Calculated properties

r2SCAN+rVV10 run on pristine TiN(100), surface Ti atom (bonded to 5 N, and to C of the adsorbate; 0.1 Å below the adsorbate-free surface's top heavy atom; one of 2 alike) beside the adsorbed product of the step RuCp2 → Ru(C5H5)* + C5H5*, surface concentration Γ = 0.86 nm⁻² (remark: the product may have lower forms) finished: minimum Ti–N bond length = 2.05 Å, maximum Ti–N bond length = 2.13 Å, interatomic distance of the Ti-C bond (substrate to adsorbate) = 2.69 Å